Crystal & Symmetry & System & Theory & Remark & Result \\
\hline
Ta4Mo3 & I4/mmm & Hf substituting for Ta (14-fold site), 1 in 20 & r2SCAN & - & substitution energy E$_{sub}$ 0.59 eV \\
BaSn$_{2}$O$_{3}$ (110) & C2/c, no. 15 & thickness t = 5.0 Å & PBEsol & - & surface energy 0.26 J/m^2 \\
Sc$_{5}$Si$_{3}$ & P6$_{3}$/mcm, no. 193 & bismuth at the scandium position (15-fold site), site fraction 1/20 & PET-OMat-S (machine-learned potential) & - & substitution energy E$_{sub}$ 1.81 eV \\
NbSi & P213 & neutral Si vacancy, 32-atom cell, Si-rich & r2SCAN & - & formation energy E$_{f}$ 2.93 eV \\
Fe$_{4}$Co$_{3}$ (0001) & R$\bar{3}$m, no. 166 & thickness t = 5.7 Å & HSE06 & - & calculated band gap 0.00 eV \\
B2 RuAl & Pm$\bar{3}$m, no. 221 & scandium at the ruthenium position, site fraction 1/16 & rVV10 & doubtful: it includes the strain energy of another functional's geometry & substitution energy E$_{sub}$ 0.31 eV \\
Hf2GaC & R-3m & (11-20) surface, 9.8 Å film & r2SCAN & - & electronic density of states near the Fermi level (within about 0.2 eV) 0.530 states/eV per atom \\
MnSbTe & P3m1, no. 156 & - & rev-vdW-DF2+SOC & - & net magnetization 0.91 μB/atom \\
Sc$_{6}$GeS$_{5}$ (010) & C2/m, no. 12 & thickness t = 11.0 Å & HSE12s & - & calculated band gap 0.00 eV \\
RhClI$_{2}$ & - & selenium at the iodine position in a sheet, site fraction 1/16 & r2SCAN & - & ionisation energy 6.02 eV \\
AuAg6In2 & C2/m & - & r2SCAN & - & electronic density of states near the Fermi level (within about 0.4 eV) 0.261 states/eV per atom \\
Y$_{5}$ScCu$_{4}$ (110) & P4/mmm, no. 123 & thickness t = 7.3 Å & HISS & - & electronic density of states near the Fermi level (within about 0.2 eV) 0.865 states/eV per atom \\
Mg$_{2}$PtPd$_{3}$ (010) & Cmmm, no. 65 & thickness t = 6.1 Å & r2SCAN+SOC & - & electron work function 4.44 eV \\
TiTa$_{2}$Mo & Immm, no. 71 & zirconium at the tantalum position, site fraction 1/18 & PBEsol & - & electronic density of states near the Fermi level (within about 0.4 eV) 1.171 states/eV per atom \\
PdRh$_{2}$Se$_{4}$ & Fd$\bar{3}$m, no. 227 & ruthenium at the rhodium position, x_Ru = 12.5% & HSE06 & - & electronic density of states near the Fermi level (within about 0.4 eV) 0.404 states/eV per atom \\
Hf$_{4}$TiC$_{2}$N$_{3}$ (010) & Immm, no. 71 & thickness t = 9.0 Å & LDA & - & electron work function 3.06 eV \\
ZnGa$_{2}$PoTe$_{3}$ & Cm, no. 8 & - & PBEsol & - & enthalpy of mixing ΔH$_{mix}$ from the Fmm2 end members ZnGa$_{2}$Po$_{4}$ and ZnGa$_{2}$Te$_{4}$ 0.653 meV/atom \\
LiCl & F$\bar{4}$3m, no. 216 & neutral lithium-site vacancy, 54-atom host supercell & r2SCAN & - & total spin magnetic moment of the cell 1 μB; highest spin magnetic moment among all atomic sites 0.163 μB \\
Hf4Zr3N7 & C2/m & neutral Zr-on-Hf antisite (site 2 of 2), 42-atom cell, from the pure elements & HSE06 & doubtful: it includes the strain energy of another functional's geometry & formation energy E$_{f}$ -0.15 eV \\
Ti$_{6}$PtGe$_{2}$ (10$\bar{1}$0) & P$\bar{6}$2m, no. 189 & thickness t = 6.2 Å & r2SCAN & - & average distance from each atom to its closest neighbor 2.615 angstrom; slab thickness between the outermost nuclei 4.622 angstrom; shortest interatomic distance 2.538 angstrom \\
ScHfZr2 & P4/mmm & neutral Sc vacancy, 32-atom cell & r2SCAN & - & mean radial displacement of the defect's first coordination shell (positive outward) 0.006 angstrom; max. displacement of host atoms 0.049 angstrom \\
Zr6NbMoC8 & C2/m & P substituting for C (site 2 of 4), 1 in 24 & r2SCAN-L & doubtful: the cells may differ in a second way, such as a distortion that only some of them made, so their differences needn't come from the stated change & electronic density of states near the Fermi level (within about 0.4 eV) 0.214 states/eV per atom \\
Zr2TiZn3 & P4/mmm & (101) surface, 6.1 Å film & HSE06 & - & electronic density of states near the Fermi level (within about 0.2 eV) 0.872 states/eV per atom \\
CsBr$_{3}$ (11$\bar{2}$0) & R$\bar{3}$m, no. 166 & thickness t = 12.8 Å & r2SCAN & - & calculated smallest valence-to-conduction band gap at the same k-point 2.265 eV \\
CaCu2Al & R-3m & - & HSE06 & - & calculated band gap 0.00 eV \\
K2SnBr4 & C2/m & - & N12 & doubtful: it includes the strain energy of another functional's geometry & formation energy -1.29 eV per atom \\
Zn$_{2}$SeTe & I$\bar{4}$2d, no. 122 & - & r2SCAN & - & harmonic mean of the directional hole effective masses 0.298 m_0 \\
Ba$_{8}$Zn$_{4}$N$_{4}$SbAs$_{2}$P & Cm, no. 8 & - & PBEsol & - & average volume per atom 25.6 Å³ per atom \\
ZrTi$_{4}$Ir (100) & C2/m, no. 12 & thickness t = 12.1 Å & rev-vdW-DF2 & doubtful: it includes the strain energy of another functional's geometry & surface energy 2.50 J/m^2 \\
cubic SrTiO$_{3}$ & Pm$\bar{3}$m, no. 221 & manganese at the titanium position, site fraction 1/8 & PBEsol+SOC & - & total spin magnetic moment of the cell 3 μB; highest spin magnetic moment among all atomic sites 2.595 μB; maximum on-site orbital magnetic moment (absolute value) 0.023 μB \\
NbAu$_{2}$Ag & - & slab cut parallel to the (110) plane, t ≈ 8 Å, outermost Ag atoms replaced with Zn & SOGGA & - & electron work function 4.54 eV \\
Hf$_{3}$Co$_{2}$Zn$_{3}$ (10$\bar{1}$0) & P$\bar{6}$2m, no. 189 & thickness t = 17.4 Å & MACE-MPA-0 (machine-learned potential) & - & surface energy 2.08 J/m^2 \\